First-principles data

LDA run on TiO2 (anatase, 8 f.u.) with Ca on 1 of the Ti sites and F on 2 of the O sites, lowest-energy configuration found, zero stress (remark: the same calculation in r2SCAN+rVV10 missed its lab check; these methods wrongly put other TiO2 phases below rutile) finished: energy relative to rutile = -37.5 meV per formula unit
DD-PBE0 on HSE06 geometries run on rock-salt magnesium oxide, H at an interstitial site paired with H at an interstitial site, charge -1, spin 1/2, about D2h symmetry, nucleus: Mg with 1 H at 2.04 Å and 6 O at 2.04 to 2.19 Å, 2.04 Å from the atom with the most spin, mean of 4 alike (remark: this charge is never the stable one; the isotropic part lacks core polarization) finished: ²⁵Mg Fermi contact term a_iso = -1.71 MHz, b(²⁵Mg) = (A∥ − a)/2 = -0.85 MHz
transition-state theory on ωB97M-V//r2SCAN+rVV10 run on Cl-covered α-cristobalite SiO2(101) (Cl coverage 4.9 nm⁻²), reaction Mo(CO)6 → Mo(CO)5* + CO, A = 1.63 nm², P = 10 Pa (remark: r2SCAN+rVV10 missed its lab check on sticking probabilities) finished: k_B T² d ln k/dT for the reaction from the adsorbed state at 250 °C = 1.37 eV, log10 of the forward rate constant from the adsorbed state (s⁻¹) at 250 °C = 0.8, common logarithm of the rate coefficient for the reverse process (per second) at 250 °C = 9.8, log10 of the fraction of impinging molecules that react at 250 °C = -12.1
PBE0-D3(BJ)//ωB97X-D3(BJ) run on reaction Sb(NH2)3(g) → Sb(NH2)2(g) + NH2(g) (remark: not checked against measurements) finished: bond cleavage energy at 0 K = 2.82 eV
optB88-vdW//rev-vdW-DF2 run on SiFI2 adsorbed on Si-terminated tetragonal MoSi2(112) (remark: the same calculation in rev-vdW-DF2 missed its lab check) finished: formation energy relative to HF(g), SiH4(g), HI(g) and H2(g) = -3.97 eV
HSE06 run on Ge dangling bond (backed by two Si and one Ge) with added F near the interface of SiO2 on relaxed Si0.25Ge0.75(001), at a depth of 1.4 Å in the Si0.25Ge0.75 from interface 1 (remark: one site in one model; the site was built around H, so may be tight; a lower structure may be missing; not checked against measurements) finished: binding energy (positive if bound) relative to interstitial F 8.6 Å into the Si0.25Ge0.75 (Fermi level at the VBM of Si0.25Ge0.75) = 2.07 eV, binding energy (positive if bound) relative to interstitial F 8.6 Å into the Si0.25Ge0.75 (Fermi level at mid-gap of Si0.25Ge0.75) = 1.88 eV, binding energy (positive if bound) relative to interstitial F 8.6 Å into the Si0.25Ge0.75 (Fermi level at the CBM of Si0.25Ge0.75) = 1.14 eV
harmonic transition-state theory on rev-vdW-DF2 run on reaction TiI4* + Si* → TiI3* + SiI* on Si-terminated TiSi(210) (axes b < c < a) (remark: this method missed its lab check on barriers) finished: lg(k_f/s⁻¹) at 200 °C, site-normalised, unit coverages = 10.0, lg(k_f/s⁻¹) at 300 °C, site-normalised, unit coverages = 10.4, lg(k_f/s⁻¹) at 400 °C, site-normalised, unit coverages = 10.7, log10 k_b (s⁻¹ per site, unit coverages) at 300 °C = 10.7
optB88-vdW//r2SCAN+rVV10 run on clean W(110), reaction FC6H4NH2 → C6H5FN* + H* (by C-H scission), 1.13 nm² supercell (remark: r2SCAN+rVV10 missed its lab check on barriers) finished: activation barrier relative to the adsorbed state = 0.92 eV, energy of the transition state with respect to the separated reactants = -1.86 eV
LAK on r2SCAN geometries run on In-Ga-Zn oxide (amorphous, 2:3:1 metal atomic ratio), O atom (bonded to 4 In at 2.07 to 2.33 Å), defect-free, melt-quenched sample 1 (remark: such values missed their lab check; a learned potential made the glass) finished: C_Q (e²qQ/h) of ¹⁷O = -2.14 MHz
r2SCAN+rVV10 run on β-Si3N4(0001) with NH2 and NH coverages of 6.0 and 6.0 nm⁻², band of the torsion of NH2 bonded to Mo (one mode per cell) at the reacting site after the step N-MoCl4* + NH3 → N-MoCl3(NH2)* + HCl (earlier: MoCl5 binds at N-H and loses Cl as HCl; one surface proton had also moved), cell area 1.5 nm² (remark: not checked against measurements; the product may have lower forms; less sure, as it couples to atoms that were held) finished: out-of-plane IR intensity per cell = 1.0 km/mol
transition-state theory on optB88-vdW//r2SCAN+rVV10 run on clean (001) surface of C54-TiSi2, reaction Ru(cymene)(chd) → C16H21Ru* + H* (by C-H scission; Ru(cymene)(chd) = (1,3-cyclohexadiene)(p-cymene)ruthenium), A = 1.57 nm², P = 10 Pa (remark: r2SCAN+rVV10 missed its lab check on sticking probabilities; a higher saddle may lie on the way; the slab has a lower form) finished: common logarithm of the rate coefficient for the reverse process (per second) at 250 °C = 7.1, log10 of the fraction of impinging molecules that react at 250 °C = 0.0
HISS + transition-state theory with r2SCAN prefactors run on H interstitial defect in amorphous Ga2O3 (remark: a learned potential made the glass; the activation energy is too high, to judge by measurements) finished: standard deviation across samples of the Arrhenius activation energy of defect diffusion, charge state +1, 100 to 400 °C = 0.15 eV